crystal, symmetry, system, functional, remark, result
B2 ScRu, -, crystal structure from r2SCAN, HSE06 + Boltzmann transport with a constant mean free path, the same calculation in r2SCAN missed its lab check, ordinary weak-field Hall coefficient at 295 K (negative if electron-like) 0.629 ×10⁻¹⁰ m³/C
NiAl, Pm-3m, "Zr on Ni's site at the antiphase boundary on (112), with a shift of 1/2[11-1]", PBEsol on r2SCAN geometries, "not checked against measurements; the reference site may not be converged; may be too low, as whole planes slid", "segregation energy (on the site nearest the fault plane, negative if bound) -1.519 eV"